DFT results

According to vdW-DF3-opt2, Al3As2GaP2 in #38 has a harmonic mean of the directional hole effective masses of 0.244 m0.
At the r²SCAN+rVV10 level, a sheet of In4SSe3 in #10 (1 layer) (remark: doubtful) shows a harmonic mean of the directional hole effective masses of 3.864 m0.
According to r²SCAN+SOC, Al4As2GaSb3 in #119 has a harmonic mean of the directional hole effective masses of 0.183 m0.
At the rVV10 level, a sheet of Hf2PtS3Se3 in #8 (2 layers) shows a harmonic mean of the directional hole effective masses of 0.272 m0.
At the DFT (r2SCAN) level, Al3GaP3Sb in #38 shows a harmonic mean of the directional hole effective masses of 0.216 m0, an arithmetic mean of the Voigt and Reuss shear moduli of 46.50 GPa, a Hill Young's modulus EH of 116.5 GPa, a Poisson's ratio νH in the Hill approximation of 0.253, a calculated Vickers hardness (empirical relation) of 7.021 GPa and a longitudinal wave velocity of the polycrystalline aggregate of 6.453 km/s.
At the SOGGA level, SrThCl6 in R-3 (remark: doubtful) shows a harmonic mean of the directional hole effective masses of 3.634 m0.
According to DFT (PBEsol), V2FeNiSn2 in I-42d has a harmonic mean of the directional hole effective masses of 1.330 m0, an arithmetic mean of the Voigt and Reuss shear moduli of 56.68 GPa, a Hill Young's modulus EH of 152.1 GPa, a c11 of 268.1 GPa and a c12 of 104.8 GPa.
According to DFT (LDA), I2OSZr in #2 has a harmonic mean of the directional hole effective masses of 1.381 m0.
According to DFT (r2SCAN), AgBaI3 in #12 has a harmonic mean of the directional hole effective masses of 0.700 m0.
At the r²SCAN+D3(BJ) level, a sheet of 4H-AgI (1 layer) shows a harmonic mean of the directional hole effective masses of 0.600 m0.
According to DFT (PBEsol), CaN2Sn in #166 has a harmonic mean of the directional hole effective masses of 0.475 m0, an arithmetic mean of the Voigt and Reuss shear moduli of 97.93 GPa, a Hill Young's modulus EH of 242.1 GPa, a c11 of 301.3 GPa and a c12 of 97.31 GPa.
At the r²SCAN+D3(BJ) level, InKP in #2 shows a harmonic mean of the directional hole effective masses of 1.006 m0.
At the r²SCAN+D4 level, AuBa2N in #166 (remark: doubtful) shows a harmonic mean of the directional hole effective masses of 0.523 m0.
According to OFR2, pyrochlore Lu2Zr2O7 in Fd-3m has a harmonic mean of the directional hole effective masses of 1.246 m0.
According to r²SCAN+D3(BJ), a sheet of S4Se2Sn3 in #2 (2 layers) (remark: doubtful) has a harmonic mean of the directional hole effective masses of 0.481 m0.
At the hybrid DFT (HSE06) level, scheelite-type YAsO4 in I41/a shows a harmonic mean of the directional hole effective masses of 1.877 m0.
At the DFT (r2SCAN) level, AcCuO6Te in #149 (remark: doubtful) shows a harmonic mean of the directional hole effective masses of 4.979 m0.
At the r²SCAN+D3(BJ) level, a sheet of N2SI2 in P21/c (1 layer) shows a harmonic mean of the directional hole effective masses of 0.799 m0.
According to r²SCAN+rVV10, ZrGeO4 in I41/amd has a harmonic mean of the directional hole effective masses of 2.514 m0.
According to DFT (r2SCAN), Al2In3LiS4Se4 in #81 has a harmonic mean of the directional hole effective masses of 1.454 m0 and a mixing energy relative to LiIn5S4Se4 and LiAl5S4Se4 in the P-42m structure of -10.73 meV per atom.
At the DFT (r2SCAN) level, B2MgS4 in #87 shows a harmonic mean of the directional hole effective masses of 0.666 m0.
According to DFT (PBEsol), Al3AsGa2PSb3 in #5 (remark: doubtful: it relaxed to a cell whose proportions differ from the given one's by over 8%) has a harmonic mean of the directional hole effective masses of 0.149 m0 and a mixing energy relative to Ga2Al3PAs4 and Ga2Al3PSb4 in the Imm2 structure of 8.793 meV per atom.
According to TPSS, Pt2AgS3 in P-3m1 has a harmonic mean of the directional hole effective masses of 0.589 m0.
At the AK13 level, Y4N2STe2 in C2/m shows a harmonic mean of the directional hole effective masses of 0.482 m0.
At the PBEsol+D3 level, Ba3SrPo4 in Pm-3m shows a harmonic mean of the directional hole effective masses of 0.250 m0, an arithmetic mean of the Voigt and Reuss shear moduli of 18.19 GPa, a Hill Young's modulus EH of 46.22 GPa, a highest zone-center phonon frequency of the computed cell of 109.4 cm-1, a mixing energy relative to BaPo and SrPo in the Fm-3m structure of 15.05 meV per atom and a Poisson's ratio νH in the Hill approximation of 0.270.
According to DFT (r2SCAN), AlO3Si in #162 has a harmonic mean of the directional hole effective masses of 0.893 m0.
At the DFT (PBEsol) level, PRbZn in #187 shows a harmonic mean of the directional hole effective masses of 0.241 m0, an arithmetic mean of the Voigt and Reuss shear moduli of 26.85 GPa, a Hill Young's modulus EH of 65.71 GPa, a c11 of 112.1 GPa and a c12 of 32.84 GPa.
According to LAK, Rb4SSe in #166 (remark: doubtful) has a harmonic mean of the directional hole effective masses of 3.009 m0.
According to DFT (PBEsol), Ba2H2Br3Cl in Pm has a harmonic mean of the directional hole effective masses of 1.024 m0, an arithmetic mean of the Voigt and Reuss shear moduli of 10.44 GPa, a Hill Young's modulus EH of 28.01 GPa, a highest zone-center phonon frequency of the computed cell of 4113 cm-1, a mixing energy relative to BaHBr2 and BaHCl2 in the P2/m structure of 6.960 meV per atom and a Poisson's ratio νH in the Hill approximation of 0.341.
At the AK13 level, YInSe2S in Cm (remark: doubtful) shows a harmonic mean of the directional hole effective masses of 1.074 m0.
At the r²SCAN+D3(BJ)+SOC level, RaGa2Br6 in R3 (remark: doubtful) shows a harmonic mean of the directional hole effective masses of 2.377 m0.
According to DFT (PBEsol), Cu2HfSSe2 in #11 (remark: doubtful: the gap is so narrow that the bands may be inverted) has a harmonic mean of the directional hole effective masses of 0.335 m0.